α-cristobalite SiO2(101) with single silanols (one OH per surface Si) at 4.9 per nm², reaction O-H* + WCl5 → O-WCl4* + HCl (first ligand exchange), 1.63 nm² cell by r²SCAN+rVV10 => d_W-O (new bond, final state) 1.80 Å
amorphous Al2O3 with 7.2 OH per nm², reaction W(CO)6 → W(CO)5* + CO, 1.11 nm² cell by r²SCAN+rVV10 (remark: one patch of a glass that a learned potential made; other bonds change too; the slab has a lower form) => r(W–O) for the bond formed, product structure 2.24 Å